DFT results

V_O + N near the interface of a-Al2O3 on a-InGaZnO4, 6.4 Å into the amorphous InGaZnO4 from interface 1 / HSE06 (remark: one site in one model; the defect moves or rebonds away from this site; a lower structure may be missing; the passivant doesn't stay bonded at the defect; includes a wider rearrangement of the stack; an unsure charge correction; its depth differs with its charge; not checked against measurements) / energy required to remove the N atom to a free atom, with the Fermi level at the VBM of amorphous InGaZnO4 7.41 eV / binding energy of N relative to a free N atom (positive if bound), Fermi level at midgap of amorphous InGaZnO4 3.47 eV